orthorhombic MnCoSi / Meep, on r2SCAN / wire-grid extinction ratio at 365 nm: 26.5 dB / wire-grid transmittance at 365 nm: 65 %
YZrB₄ (P6/mmm) / Meep, on r2SCAN / wire-grid extinction ratio at 365 nm: 29.4 dB / wire-grid transmittance at 365 nm: 65 %